Crystal & Space group & System & Method & Remark & Result \\
\hline
amorphous In-Ga-Zn oxide (In:Ga:Zn = 5:1:6) & - & O atom (bonded to 4 Zn at 1.90 to 2.02 Å), defect-free, quenched sample 2 & HSE06 on r²SCAN geometries & such values missed their lab check; a learned potential made the glass & quadrupole coupling C_Q of ¹⁷O -1.72 MHz \\
Zr on W's site beside an adatom of H in free-standing monolayer 2H-WS2 & - & - & hybrid DFT (HSE06) & depends on the cell's size; the same atoms are lower as another defect; such values missed their lab check & transition level above valence band (+1/0) -0.14 eV; transition level below conduction band (+1/0) 2.50 eV; transition level relative to the vacuum level (+1/0) -6.25 eV \\
monoclinic ZrO$_{2}$ & - & Zr-site Rh & hybrid DFT (HSE06) & the carriers may be the host's own; a charge may not be stable & highest stable charge 3 e \\
hydrogenated amorphous silicon carbonitride (SiCN:H) with 39% H (modelled as Si36N22C28H54) & - & one NH3 molecule, at one cell's bottleneck, centred 1.88 Å from the nearest atom of the undisturbed glass, closest contact H to H 1.65 Å, at the transition state & r²SCAN+rVV10 & the glass is a bond-switching model; a lower path may be missing & harmonic wavenumber of the guest with the glass held still (7th highest mode) 480 cm-1; harmonic wavenumber of the guest with the glass held still (8th highest mode) 420 cm-1; harmonic wavenumber of the guest with the glass held still (9th highest mode) 290 cm-1; harmonic wavenumber of the guest with the glass held still (10th highest mode) 270 cm-1; harmonic wavenumber of the guest with the glass held still (11th highest mode) 230 cm-1 \\
gas-phase dissociation Ru(acac)(CO)2⁺ → Ru(acac)(CO) + CO⁺ & - & acac: acetylacetonato & ωB97M-V//ωB97X-D3(BJ) & not checked against measurements & dissociation energy at 0 K 8.84 eV \\
MgO & - & O-site N, charge-state-specific ground-state geometry & hybrid DFT (HSE06) & the supercell may bias an open shell's anisotropy; not checked against measurements & change in formation energy at a hydrostatic volume change of -1.5% (charge +1, Fermi level at the valence band top) 69 meV; change in formation energy at a hydrostatic volume change of +1.5% (charge +1, Fermi level at the valence band top) -68 meV; change in formation energy at -2% biaxial strain in the (001) plane in the most favourable orientation (charge +1, Fermi level at the valence band top) 171 meV; change in formation energy at +2% biaxial strain in the (001) plane in the most favourable orientation (charge +1, Fermi level at the valence band top) -109 meV; change in formation energy at -1% strain under uniaxial stress along [110] in the most favourable orientation (charge +1, Fermi level at the valence band top) 31 meV; change in formation energy at +1% strain under uniaxial stress along [110] in the most favourable orientation (charge +1, Fermi level at the valence band top) -9 meV \\
bare Mo(110) versus α-cristobalite SiO2(101) with 4.9 Si-H per nm² & - & initial uptake of MoCl5 with no inhibitor, precursor partial pressure 10 Pa & transition-state theory on optB88-vdW//r²SCAN+rVV10 (no better than guessing on published processes) & r2SCAN+rVV10 missed its lab check on sticking probabilities; first steps on ideal surfaces, not a film's selectivity; the limits are for a further step that takes 1 s or no time; this approach missed its lab check on selectivity; uptake on Mo(110) may be too high & lower limit of log10 of the uptake rate on Mo(110) over that on H-terminated cristobalite (250 °C) 8.5; lower limit of log10 of the uptake rate on Mo(110) over that on H-terminated cristobalite (400 °C) 7.6; lower limit of log10 of the uptake rate on Mo(110) over that on H-terminated cristobalite (550 °C) 7; upper limit of log10 of the uptake rate on Mo(110) over that on H-terminated cristobalite (250 °C) 13.1; upper limit of log10 of the uptake rate on Mo(110) over that on H-terminated cristobalite (400 °C) 11.3; upper limit of log10 of the uptake rate on Mo(110) over that on H-terminated cristobalite (550 °C) 10.0 \\
N$_2$H$_4$* dissociation to NH$_2$NH* + H* on CH$_2$CHCH$_2$/Rh(111) with 2.0 CH$_2$CHCH$_2$ species/nm² & - & surface cell area 1.01 nm² & r²SCAN+rVV10//rev-vdW-DF2 & not checked against measurements; the slab's lower magnetic state isn't used & reaction energy (each species adsorbed separately) -0.59 eV \\
electron-induced cleavage of a free Si$_{2}$H$_{5}$ molecule into neutral SiH$_{2}$, the SiH$_{3}$⁺ fragment ion and 2 outgoing electrons & - & - & ωB97M-V//ωB97X-D3(BJ) & not checked against measurements & thermochemical threshold energy at 0 K 10.28 eV \\
amorphous multicomponent oxide with In, Ga and Zn cations in a mole ratio of 2:2:1 & - & O atom (bonded to 3 In and 1 Zn at 1.98 to 2.31 Å), undefected host, quenched structure no. 4 & DFT (r2SCAN) & such values missed their lab check; a learned potential made the glass & quadrupole coupling C_Q of ¹⁷O 1.80 MHz; field-gradient asymmetry η 0.31 \\
two-atom system of uncharged Ge and Hg in free space & - & zero of energy at infinitely separated atoms, lowest electronic state obtained & scalar-relativistic PBE0 & not checked against measurements & interaction energy (1.4 Å apart) 34.52 eV; interaction energy (1.5 Å apart) 22.02 eV; interaction energy (1.6 Å apart) 13.94 eV; interaction energy (1.8 Å apart) 5.261 eV; interaction energy (2 Å apart) 1.582 eV; interaction energy (2.2 Å apart) 0.083 eV \\
rhombohedral Sn$_{4}$Li$_{5}$Na$_{2}$ & R-3m, rhombohedral & r2SCAN-optimized geometry & r²SCAN with spin–orbit coupling + Boltzmann transport with a constant mean free path & not checked against measurements & transverse orbital magnetoresistance Δρ/ρ (averaged over three axes, with field times mean free path at 100 T nm) 2.7 %; transverse orbital magnetoresistance Δρ/ρ (averaged over three axes, with field times mean free path at 1000 T nm) 120 %; longitudinal orbital magnetoresistance Δρ/ρ (averaged over three axes, with field times mean free path at 100 T nm) 0.88 %; longitudinal orbital magnetoresistance Δρ/ρ (averaged over three axes, with field times mean free path at 1000 T nm) 32 % \\
Ge & - & Mg at a substitutional site, using elemental reference phases for the atomic chemical potentials & r²SCAN with HSE06 band edges & an unsure finite-size correction; not checked against measurements & formation energy with Fermi level in mid gap 1.27 eV; most stable charge with Fermi level in mid gap -2 e \\
the reaction 1/2 [CoCl2]2(g) + H2(g) → Co(s) + 2 HCl(g) & - & - & rev-vdW-DF2 & this method missed its lab check, putting depositions too far uphill & electronic reaction energy -0.72 eV; reaction free energy with each gas at 1 bar (200 °C) -0.91 eV; reaction free energy with each gas at 1 bar (300 °C) -0.95 eV; reaction free energy with each gas at 1 bar (400 °C) -0.99 eV \\
BN & F-43m & O on N's site at the coherent twin boundary on (111), a rotation twin, charge +1 & HSE06 on r²SCAN geometries & not checked against measurements & segregation energy (on the site nearest the fault plane, negative if bound, from the side of the polar fault on which the guest's energy is lower) -0.027 eV \\
a shorted capacitor of polar (Pca21) Hf0.5Zr0.5O2 (001) between Zr-ended ZrN(111) electrodes & - & 8 cation planes thick, ordered alloy, rock-salt ZrN strained to fit the film, abrupt single-domain model, polarization counted from cubic fluorite & r²SCAN+rVV10 & not checked against measurements; the electrode is strained by up to 6.7% & out-of-plane strain in the film's middle (relative to the bulk at the same in-plane lattice) 0.2 % \\
CaF2 & Fm-3m & Na on Ca's site & r²SCAN with HSE06 band edges + a polaron self-interaction correction & such peaks were too low in GaN; this method missed its lab check on levels & emission peak if radiative (electron capture at charge 0) 3.86 eV \\
the aqueous reaction HF + SiH2F2 → SiHF3 + H2 & - & undissociated molecules at 1 mol/L in pure water, no explicit solvent & ωB97M-V/C-PCM//B3LYP-D4 & checked against only a few measurements & Gibbs energy of reaction at 25 °C -122.2 kJ/mol \\
P42/nmc-phase Hf$_{0.5}$Zr$_{0.5}$O$_{2}$ whose cation sites are 6.25% Sr and whose O sites are 3.12% vacant, the vacancies compensating the dopant & - & 0% biaxial strain relative to the polar phase's (111) plane, lowest-energy orientation for this phase, one Hf$_{15}$Zr$_{15}$Sr$_{2}$O$_{62}$ SQS cell & DFT (r2SCAN) & the same calculation in r2SCAN+rVV10 missed its lab check; the tetragonal cell is distorted, and is tetragonal only on average & mean static permittivity (at fixed strain) 35.3; static permittivity normal to the film (at fixed strain, with its fourfold axis at about 55° to the film's normal) 38.9; lowest principal static permittivity (at fixed strain) 25.2; middle principal static permittivity (at fixed strain) 38.2; highest principal static permittivity (at fixed strain) 42.7 \\
8-cation-layer α-Al$_{2}$O$_{3}$(0001) slab (corundum, R-3c) in vacuum & - & indices for (a, b, c) = (4.8, 4.8, 13.0) Å, 3 H$_{2}$O(ads) per 20 Å² on each side & r²SCAN+rVV10 & not checked against measurements & mean bond length of O bound to 3 cations (at the surface) 1.85 Å; mean Bader charge of O bound to 3 cations (at the surface) -1.63 e; mean bond length of OH bound to 1 cation (at the surface) 1.93 Å; mean Bader charge of OH bound to 1 cation (at the surface) -0.78 e; mean bond length of OH bound to 3 cations (at the surface) 1.96 Å; mean Bader charge of OH bound to 3 cations (at the surface) -0.88 e \\
single Ag-for-Al substitution 2.2 Å under the mixed Al–Rh termination of RhAl(110) & - & - & BEEF-vdW on rescaled rev-vdW-DF2 geometries & the same calculation in rev-vdW-DF2 missed its lab check on pure metals & substitution energy (Ag taken from solid Ag, Al returned to solid Al) 2.98 eV; segregation energy (from the like site 4.3 Å deep, negative if this site is favored) 0.22 eV \\
gas-phase dissociative ionization e⁻ + Ni(CO)3(CNMe) → Ni(CO)2(CNMe) + CO⁺ + 2 e⁻ & - & CNMe: methyl isocyanide & B2GP-PLYP-D3(BJ)//ωB97X-D3(BJ) & not checked against measurements & thermochemical threshold energy at 0 K 15.68 eV \\
a-Ga$_{2}$O$_{3}$ & - & O atom (bonded to 3 Ga; 3.99 Å from the defect) at interstitial H (charge -1; as a hydroxyl; nearest metals Ga at 2.6 Å, Ga at 2.6 Å, Ga at 2.8 Å, Ga at 2.9 Å and Ga at 3.1 Å) & DFT (r2SCAN) & such values missed their lab check; a learned potential made the glass; metals trap two of the electrons, and in HSE06 such forms are almost never as stable as charge +1; includes a lasting rearrangement of the glass & quadrupole coupling C_Q of ¹⁷O 4.82 MHz; field-gradient asymmetry η 0.33 \\
CH3N(C)CH2CH2NC adsorbed on Al/Co-terminated CoAl(110) & - & - & rev-vdW-DF2 & - & net Bader charge on the adsorbate -0.87 e; work function change on adsorption (one adsorbate per 0.91 nm²) -1.51 eV; highest harmonic wavenumber of the adsorbate 3034 cm-1 \\
c-In$_{2}$O$_{3}$ & - & In vacancy defect, charge +1, spin 1, on the In site with 6 O at a mean 2.19 Å, about C1 symmetry, nucleus: In with 6 O at 2.11 to 2.23 Å, 2.18 Å from the atom with the most spin & hybrid DFT (HSE06) & a lower, rearranged state exists; the state is in doubt & quadrupole coupling eQVzz/h of ¹¹⁵In 170 MHz; field-gradient asymmetry η 0.30; net spin on the atom (in its Voronoi cell) -0.006 electrons; net s spin on the atom (in its PAW sphere) -0.004 electrons; net p spin on the atom (in its PAW sphere) -0.006 electrons; net d spin on the atom (in its PAW sphere) -0.001 electrons \\
amorphous multicomponent oxide with In, Ga and Zn cations in a mole ratio of 1:4:1 & - & O atom (of those within 4 Å) whose 1s level changes most at an O vacancy (charge +2) & r²SCAN ΔSCF & not checked against measurements; a learned potential made the glass; without the cell's charged background, about 0.2 eV higher per unit of positive charge; some sites include a lasting rearrangement of the glass & core-level O 1s binding-energy shift (relative to its element's mean in the defect-free film, mean over 8 sites) 0.30 eV; core-level O 1s binding-energy shift (relative to its element's mean in the defect-free film, lowest of 8 sites) -0.64 eV; core-level O 1s binding-energy shift (relative to its element's mean in the defect-free film, highest of 8 sites) 1.24 eV \\
cubic Au & Fm-3m, cubic & intrinsic stacking fault (ISF) on (111) & DFT (r2SCAN) & - & fault energy 30.8 mJ/m²; fault energy before relaxation 35.5 mJ/m² \\
reaction Ir(acac)3(g) + 3/2 SiH(CH3)3(g) → Ir(s) + 3/2 SiH3OC(CH3)(CHC(CH3)(O))(g) + 3/2 Hacac(g) + 9/4 C2H4(g) & - & Hacac: acetylacetone (enol), acac: acetylacetonate & RPBE//rev-vdW-DF2 & this method missed its lab check, putting depositions too far uphill & electronic reaction energy 2.25 eV; reaction free energy with each gas at 1 bar (200 °C) -0.29 eV; reaction free energy with each gas at 1 bar (300 °C) -0.74 eV; reaction free energy with each gas at 1 bar (400 °C) -1.19 eV \\
gaseous SiO(OH)⁻ & - & singlet, anion of: hydroxooxosilicon & ωB97X-D3(BJ) & - & Hirshfeld charge on the Si atom -0.08 e; Hirshfeld charge on the lone O on the central Si -0.63 e; Hirshfeld charge on the hydroxo ligand -0.29 e \\
O-covered Cu(111) at a coverage of 4.6 O atoms/nm², starting from the clean surface & - & reaction H2O(g) → O(surface) + H2(g), periodic surface cell, 0.66 nm² in area & RPBE//r²SCAN+rVV10 & r2SCAN+rVV10 missed its lab check & mean reaction energy (from zero up to this coverage) 1.18 eV \\
*MoF$_{5}$ → *MoF$_{4}$ + *F over Mo(110) & - & - & harmonic transition-state theory on RPBE//rev-vdW-DF2 & it probably has a faster way to split & log10 of the forward rate constant in s⁻¹ (200 °C) 10.9; log10 of the forward rate constant in s⁻¹ (300 °C) 11.1; log10 of the forward rate constant in s⁻¹ (400 °C) 11.3; log10 of the backward rate constant in s⁻¹ (300 °C, per site at unit coverages) 7.1; log10 of the reaction probability per collision from the gas (300 °C) 0.0 \\
monoclinic HfO$_{2}$ & P2$_{1}$/c, monoclinic & Hf-site Co, charge -2, spin 3/2, about C1 symmetry, nucleus: O with 3 Hf at 2.09 to 2.20 Å and 1 Co at 2.27 Å, 2.27 Å from the atom with the most spin & r²SCAN on HSE06 geometries & - & quadrupole coupling eQVzz/h of ¹⁷O 0.40 MHz; net spin on the atom (in its Voronoi cell) 0.036 electrons \\